GFN1-xTB (tight binding) gives a nanosheet of niobium sulfide NbS2 a mean density of states in a window of roughly ±0.2 eV centred on E_F of 1.476 states/eV per atom and an average in-plane Young's modulus of the sheet of 48.34 N/m.
DFT-PBE predicts that ScNbS2Se2 in P3m1 has a mean density of states in a window of roughly ±0.2 eV centred on E_F of 0.929 states/eV per atom.
DFT-r2SCAN gives the ruthenium bismuth iron oxide RuBiFe2O6 in R3 a mean density of states in a window of roughly ±0.2 eV centred on E_F of 0.188 states/eV per atom, a spin polarization near the Fermi level of -81.05 % and a highest spin magnetic moment among all atomic sites of 3.900 μ_B.
DFT-PBEsol predicts that the barium rhodium phosphide BaRh2P2 in I4/mmm has a mean density of states in a window of roughly ±0.2 eV centred on E_F of 0.645 states/eV per atom.
DFT-PBEsol gives LaCo2GeSi in I4mm (-0.75% isotropic strain within the (110) plane) a mean density of states in a window of roughly ±0.2 eV centred on E_F of 0.774 states/eV per atom, an energy difference ΔE with respect to the unstrained lattice of 1.424 meV per atom and a mean in-plane stress σ_∥ (positive = tensile) of -1.715 GPa.
DFT-PBE predicts that TiHfCN in P4/mmm (+1% isotropic strain within the (001) plane) has a mean density of states in a window of roughly ±0.2 eV centred on E_F of 0.316 states/eV per atom, a Fermi-surface average of v_F of 6.331 10⁵ m/s, an energy difference ΔE with respect to the unstrained lattice of 3.767 meV per atom and a mean in-plane stress σ_∥ (positive = tensile) of 5.364 GPa.
DFT-PBE predicts that the Mg-Pd compound MgPd in Pm-3m (using the MgAg cell parameters) has a mean density of states in a window of roughly ±0.2 eV centred on E_F of 0.469 states/eV per atom.
DFT-PBEsol predicts that AuPAsCl in R3m has a mean density of states in a window of roughly ±0.2 eV centred on E_F of 0.471 states/eV per atom and a Fermi-surface average of v_F of 5.525 10⁵ m/s.
DFT-PBEsol gives the Ag-In compound Ag3In in P-3m1 (-2.4% isotropic strain within the (0001) plane) (remark: doubtful) a mean density of states in a window of roughly ±0.2 eV centred on E_F of 0.244 states/eV per atom and a Fermi-surface average of v_F of 12.40 10⁵ m/s.
DFT-PBEsol predicts that AlIn3SbN3 in R3m has a mean density of states in a window of roughly ±0.2 eV centred on E_F of 0.305 states/eV per atom.
DFT-PBEsol predicts that Sr2Hf2SiCl5 in Immm (+0.5% isotropic strain within the (010) plane) (remark: doubtful) has a mean density of states in a window of roughly ±0.2 eV centred on E_F of 0.244 states/eV per atom.
DFT-PBE gives WC-type NbN in P-6m2 a mean density of states in a window of roughly ±0.2 eV centred on E_F of 0.115 states/eV per atom.
DFT-r2SCAN predicts that Sn2Ge5Si in P3m1 (+1.2% shear deformation between [0001] and [11-20]) has a mean density of states in a window of roughly ±0.2 eV centred on E_F of 0.074 states/eV per atom, an energy difference ΔE with respect to the unstrained lattice of 0.402 meV per atom and a shear stress σ_s of 0.425 GPa.
DFT (LDA) gives the silver indium antimonide Ag2In2Sb in Cm a mean density of states in a window of roughly ±0.2 eV centred on E_F of 0.372 states/eV per atom.
optB86b-vdW gives the Zr-Nb-V-Re compound Zr2NbV2Re in C2/m (+3% isotropic strain within the (010) plane) a mean density of states in a window of roughly ±0.2 eV centred on E_F of 1.150 states/eV per atom.
DFT-PBEsol gives the molybdenum titanium nitride MoTiN2 in P4/mmm (remark: doubtful) a mean density of states in a window of roughly ±0.2 eV centred on E_F of 0.581 states/eV per atom.
WC gives the La-Cu-In compound LaCu2In in Fm-3m (uniaxial strain ∥ [111]: -1.5%) a mean density of states in a window of roughly ±0.2 eV centred on E_F of 0.379 states/eV per atom, a Fermi-surface average of v_F of 5.294 10⁵ m/s, an energy difference ΔE with respect to the unstrained lattice of 1.532 meV per atom and a σ (uniaxial, tension positive) of -1.728 GPa.
DFT-r2SCAN gives HfNbCrN3 in P3m1 (+2% uniaxial strain along [0001]) a mean density of states in a window of roughly ±0.2 eV centred on E_F of 0.280 states/eV per atom, a spin polarization near the Fermi level of -9.40 % and a highest spin magnetic moment among all atomic sites of 2.573 μ_B.
DFT-PBEsol predicts that Si4C3Ge in P-4m2 has a mean density of states in a window of roughly ±0.2 eV centred on E_F of 0.179 states/eV per atom.
DFT-PBEsol gives the zirconium molybdenum nitride Zr3Mo2N5 in R-3m (under 2 GPa pressure) a mean density of states in a window of roughly ±0.2 eV centred on E_F of 0.486 states/eV per atom.
SCAN gives WPCl in P-6m2 a mean density of states in a window of roughly ±0.2 eV centred on E_F of 0.605 states/eV per atom.
DFT-PBE predicts that beta-Sn in I41/amd (-1.5% biaxial strain in the (001) plane) has a mean density of states in a window of roughly ±0.2 eV centred on E_F of 0.488 states/eV per atom, a Fermi-surface average of v_F of 12.30 10⁵ m/s, an energy difference ΔE with respect to the unstrained lattice of 3.677 meV per atom and a mean in-plane stress σ_∥ (positive = tensile) of -1.611 GPa.
DFT-PBE predicts that CuGe2ZrO5 in P3m1 has a mean density of states in a window of roughly ±0.2 eV centred on E_F of 0.222 states/eV per atom.
DFT-PBEsol gives the hafnium titanium germanide HfTiGe2 in Pmn21 (remark: doubtful) a mean density of states in a window of roughly ±0.2 eV centred on E_F of 0.273 states/eV per atom.